DFT results

- Mn2FeO5 (Cmcm, orthorhombic): r2SCAN+U maximum local moment m_max 3.87 Bohr magnetons, magnetisation μ_0M 0.26 T, absolute spin polarisation at the Fermi level 100 %, energy by which FM order is favored over the best competing order -48 meV per magnetic atom
- CuIn2AsTe2 (Cc, monoclinic): r2SCAN+rVV10 cell volume per atom 29.3 Å³ per atom
- CuMnBr4 (I-4, tetragonal), wavelength: 270: HSE 270 nm refractive index calculated with the HSE06 hybrid functional 1.89, HSE06 birefringence at 270 nm 0.049
- NaMgAu (Pnma, orthorhombic): r²SCAN computed band gap 0.00 eV
- Sr3WO6 (P2_1/c, monoclinic): r²SCAN density ρ 6.11 g cm⁻³, decomposition energy (negative if stable) 6 meV/atom, atomisation energy per atom 6.03 eV/atom
- NaZr3Te6 (P-3m1, trigonal): r²SCAN B_0 25 GPa
- ScSb (P63/mmc): r2SCAN+rVV10 modulus of rigidity 43 GPa, modulus of elasticity in tension 108 GPa
- HfTa3C4 (Pm-3m): r²SCAN net magnetic moment μ 0.00 μB/atom